First-principles data

Q: What does r2SCAN meta-GGA give for B3AsO6 (C2/c)?
A: The O 2p PDOS per atom integrated over occupied states is 4.9 and the occupied O 2p band centre relative to the VBM is -3.71 eV.

Q: What does r2SCAN+U give for CuPt3O6 (Cmmm)?
A: The Cu 3d PDOS per atom integrated over occupied states is 9.3, the centre of gravity of the occupied Cu 3d states with respect to the Fermi energy is -4.00 eV, the Pt 5d PDOS per atom integrated over occupied states is 7.8, the centre of gravity of the occupied Pt 5d states with respect to the Fermi energy is -4.07 eV, the O 2p PDOS per atom integrated over occupied states is 4.9 and the centre of gravity of the occupied O 2p states with respect to the Fermi energy is -5.24 eV.

Task: estimate the r2SCAN meta-GGA result for CaPt2Si2 (I4/mmm).
Answer: Pt 5d PDOS per atom integrated over occupied states 9.0, centre of gravity of the occupied Pt 5d states with respect to the Fermi energy -4.40 eV, Si 3p PDOS per atom integrated over occupied states 2.9 and centre of gravity of the occupied Si 3p states with respect to the Fermi energy -4.28 eV

Task: estimate the r2SCAN+U+rVV10 result for RbCuFeBr5 (P1).
Answer: Br 4p PDOS per atom integrated over occupied states 5.6 and occupied Br 4p band centre relative to the VBM -2.21 eV

Task: estimate the r2SCAN meta-GGA result for HfRuB4 (Cmmm).
Answer: Hf 5d PDOS per atom integrated over occupied states 2.8, centre of gravity of the occupied Hf 5d states with respect to the Fermi energy -4.58 eV, Ru 4d PDOS per atom integrated over occupied states 7.0, centre of gravity of the occupied Ru 4d states with respect to the Fermi energy -3.87 eV, B 2p PDOS per atom integrated over occupied states 2.5 and centre of gravity of the occupied B 2p states with respect to the Fermi energy -5.77 eV

Q: What does r2SCAN+rVV10 give for LaCoB (P4/nmm)?
A: The B 2p PDOS per atom integrated over occupied states is 2.5 and the centre of gravity of the occupied B 2p states with respect to the Fermi energy is -3.17 eV.

Q: What does r2SCAN meta-GGA give for Zr3PdZn2 (P4mm)?
A: The Zr 4d PDOS per atom integrated over occupied states is 3.2, the centre of gravity of the occupied Zr 4d states with respect to the Fermi energy is -1.66 eV, the Pd 4d PDOS per atom integrated over occupied states is 9.3, the centre of gravity of the occupied Pd 4d states with respect to the Fermi energy is -3.58 eV, the Zn 3d PDOS per atom integrated over occupied states is 9.9 and the centre of gravity of the occupied Zn 3d states with respect to the Fermi energy is -7.33 eV.

Task: estimate the r2SCAN meta-GGA result for LaTiSn3 (P63/mmc).
Answer: La 5d PDOS per atom integrated over occupied states 2.1, centre of gravity of the occupied La 5d states with respect to the Fermi energy -2.76 eV, La 4f PDOS per atom integrated over occupied states 0.2, centre of gravity of the occupied La 4f states with respect to the Fermi energy -1.33 eV, Ti 3d PDOS per atom integrated over occupied states 3.0 and centre of gravity of the occupied Ti 3d states with respect to the Fermi energy -1.62 eV